First-principles data

We ran r²SCAN on a Zn atom (bonded to 4 O at 1.88 to 2.13 Å) in a-InGaZnO4 (low density, 4.75 g/cc) (no defects, quench #3) (remark: such values missed their lab check; a learned potential made the glass) and found that its nuclear quadrupole coupling constant C_Q of ⁶⁷Zn is -32.3 MHz and its quadrupolar asymmetry parameter η_Q is 0.55.